Computed values

Zr2TiO6 (P21/c); r2SCAN meta-GGA; density ρ 5.30 g/cm3; energy above the lowest-energy combination of other phases 40 meV per atom; E_coh 7.24 eV/atom
VF2 (P-3m1); r2SCAN+U+rVV10; formation energy per atom -2.89 eV/atom
Ni4NdCsGe4 (P4/mmm, tetragonal); r2SCAN meta-GGA; mean atomic volume 20.3 Å³ per atom
NbNiSbO6 (P-42_1m, tetragonal); r2SCAN+U; max. atomic moment 1.71 μB; saturation magnetic polarisation Js 0.00 T; energy advantage of parallel spin alignment over the best alternative arrangement -4 meV per magnetic atom
Ta4HfAs5(3 1 2) slab (I4_1, tetragonal); r2SCAN+rVV10; surface energy γ 2.07 J/m2
TiHfN2(10-12) slab (P6_3/mmc, hexagonal); r2SCAN meta-GGA; surface energy γ 1.94 J/m2
RhBiSe (Pbca, orthorhombic), temperature: 300; r2SCAN+rVV10; κL along c at 300 K (r2SCAN-BTE) 9.18 W/mK
CoCa3N3 (P6_3/m, hexagonal); r2SCAN meta-GGA; density ρ 3.34 g/cm3; energy above the lowest-energy combination of other phases -14 meV per atom; E_coh 4.47 eV/atom
VBO4 (I4_1/amd, tetragonal); r2SCAN meta-GGA; formation energy per atom -2.34 eV/atom
MgSb2I2 (R3m, rhombohedral), temperature: 600, bands: hse06, carriers: electrons, doping: 19; perturbation theory (r2SCAN); ε_inf specified in the AMSET settings 6.8
Co2HgO4 (Fd-3m, cubic); r2SCAN+U; density ρ 8.50 g/cm3; energy above the lowest-energy combination of other phases 54 meV per atom
BiNaTeSe (F-43m, cubic); r2SCAN+rVV10; magnetic moment 0.00 μB per atom
GaAgSi2As2P2 (C2, monoclinic), carriers: holes; PBEsol, with the gap widened to HSE06's; ε∞ (scissor-corrected to the HSE06 gap) 12.3; ε_static (Eg widened to the HSE06 value) 14.3
AlGa2N3 (Imm2, orthorhombic); r2SCAN meta-GGA; magnetic moment 0.00 μB per atom
ScYPo2 (P-3m1, trigonal); r2SCAN meta-GGA; density ρ 7.58 g/cm3; energy above the lowest-energy combination of other phases 41 meV per atom; E_coh 4.19 eV/atom; density of states at the Fermi level 0.65 per eV per atom
CaPt2SnO6 (P2/m); HSE06 hybrid DFT; magnetic moment 0.00 μB per atom